First-principles data

crystal  space group  system  theory  remark  result  experiment
barium indium germanide BaIn4Ge2  P42/mnm  germanium-site tin, 1 in every 8 substituted  LDA  doubtful: it includes the strain energy of another functional's geometry  energy of substitution -0.07 eV  -
ZrNbTe4  P-3m1  neutral Zr vacancy, 24-atom cell  r2SCAN+D3(BJ)  -  mean radial shift ⟨Δr⟩ of the defect's first neighbours (negative if inward) -0.073 Å; maximum atomic displacement in the host lattice 0.074 Å  -
potassium bismuth telluride KBiTe2  R-3m  -  PBEsol+D3(BJ)  doubtful: it includes the strain energy of another functional's geometry  E_form -0.57 eV atom⁻¹  -
Ru-Co-Rh-Al compound Ru3Co2RhAl6  Cmmm  -  AM05  -  mean density of states in a window of roughly ±0.4 eV centred on EF 0.574 states/eV per atom; ΔH_mix relative to RuCoAl2 (P4/mmm) and RuRhAl2 (P4/mmm) 7.785 meV/atom  -
Li-Ac-Bi compound Li3AcBi2  P-3m1  -  r²SCAN  -  volume per atom 26.0 Å^3/atom  -
scandium nickel aluminum silicide Sc3NiAl3Si2  -  (10-10) surface slab, film thickness ~11 Å, plane indexed on the ordered lattice, Y replacing the outermost Sc atoms  HSE06  -  calculated band gap 0.00 eV  -
vanadium molybdenum gallium carbide VMo3Ga2C2  P3m1  -  r²SCAN  -  mean density of states in a window of roughly ±0.4 eV centred on EF 0.577 states/eV per atom  -
MoW2Se2Te4  P-6m2  -  TASK  -  calculated energy gap between occupied and unoccupied states 0.111 eV  -
sodium indium germanide NaInGe  F-43m  neutral germanium vacancy, 24-atom cell, μi = μi(pure element)  r²SCAN  -  formation energy 0.78 eV  -
Hg7Se2Te5  Cm  selenium-site sulfur (site 1 of 2), 1 in every 6 substituted  HSE12  -  calculated energy gap between occupied and unoccupied states 0.096 eV  -
Sr3Pt4Zn4  I-42m  -  HSE06  -  mean density of states in a window of roughly ±0.4 eV centred on EF 0.295 states/eV per atom  -
copper mercury tin telluride Cu2HgSnTe4  I-42m  tin-site vanadium, 1 in every 4 substituted  r2SCAN+rVV10  -  energy of substitution 0.04 eV  -
Li-Sc-Au-Al compound LiScAuAl  F-43m  (110)-oriented surface, 6.8 Å thin film  r²SCAN  -  surface energy per unit area 1.36 J m⁻²  -
K2NbSnO6  Fm-3m  Bi substituting for Nb, 1 in 4  OFR2  -  mean density of states in a window of roughly ±0.4 eV centred on EF 0.506 states/eV per atom  -
Mg-Sc-Pd-Sn compound MgSc2Pd4Sn  R-3m  (11-20)-oriented surface, 9.1 Å thin film  HISS  -  work function Φ 3.90 eV  -
W-Rh-Pt-Ni compound WRhPt3Ni  Cmcm  (110)-oriented surface, 8.1 Å thin film  r²SCAN  -  average nearest-neighbour interatomic distance 2.585 Å; film thickness t from the outermost nuclear positions 7.652 Å; minimum interatomic distance 2.388 Å  -
fergusonite-type yttrium vanadate  -  vanadium-site silver, 1 in every 4 substituted  r2SCAN0  doubtful  calculated width of the largest electronic gap close to EF 2.500 eV  undoped YVO4 (I41/amd): optical gap = 4.0 eV (absorption edge, approximate)
C40 titanium disilicide  -  -  HSE06  -  E_form -0.56 eV atom⁻¹  TiSi2 (orthorhombic, Fddd): formation enthalpy = -42.9 kcal/mol
Ta-W-Mo compound Ta3W2Mo  Cmmm  (010)-oriented surface, 13.6 Å thin film  AM05  -  calculated band gap 0.00 eV  -
In5Ge  Cmmm  (100) surface, 10.6 Å film  PBEsol  -  surface energy per unit area 0.42 J m⁻²  -
Co5Pd  P-3m1  Pt substituting for Pd, 25% Pt  LDA  -  mean density of states in a window of roughly ±0.4 eV centred on EF 1.104 states/eV per atom; near-EF spin polarization -34.56 %; total magnetic moment per cell 32.93 μB; maximum atom-resolved spin moment 1.717 μB  -
Nb3CN2  P21  nitrogen-site arsenic (site 1 of 2), 1 in every 8 substituted  LDA  -  mean density of states in a window of roughly ±0.4 eV centred on EF 0.386 states/eV per atom  -
RbCsBr2F2  Cmcm  -  r²SCAN  -  E_form -2.02 eV atom⁻¹  -
Co-Ag-Al compound CoAg2Al2  R3m  -  r²SCAN  -  lattice parameter a 2.827 Å; c-axis lattice parameter 32.87 Å; D_calc 7.197 g/cm³; average nearest-neighbour interatomic distance 2.661 Å; minimum interatomic distance 2.470 Å  -
TlSnCl3  P-1  In substituting for Sn, 1 in 6  DD-PBE0  doubtful  calculated width of the largest electronic gap close to EF 1.756 eV  -
Y-Zn-Ga compound YZnGa3  -  (100) surface slab, slab thickness of about 8 Å  HSE06  -  work function Φ 4.23 eV  -
SrSiV2O8  P-3  (10-10) surface, 9.2 Å film  r²SCAN  -  surface energy per unit area 0.81 J m⁻²  -
TiMoCu  P4/nmm  neutral Cu-on-Ti antisite, 24-atom cell  HISS  -  mean density of states in a window of roughly ±0.4 eV centred on EF 0.442 states/eV per atom  -
tungsten tin sulfide WSnS4  Cm  -  r²SCAN  -  mean density of states in a window of roughly ±0.2 eV centred on EF 0.254 states/eV per atom  -
La-Pt compound La5Pt2  C2/c  -  PET-OMAD-S (machine-learned potential)  -  E_form -0.79 eV atom⁻¹  -
ordered In0.75Al0.25N  R-3m  (11-20)-oriented surface, 4.8 Å thin film  r²SCAN  -  average nearest-neighbour interatomic distance 2.167 Å; film thickness t from the outermost nuclear positions 3.327 Å; minimum interatomic distance 1.962 Å  -
ordered Cs0.4Li0.6Br  Cm  -  HSE06  -  lattice parameter a 15.78 Å; length of lattice vector b 13.18 Å; c-axis lattice parameter 10.16 Å  -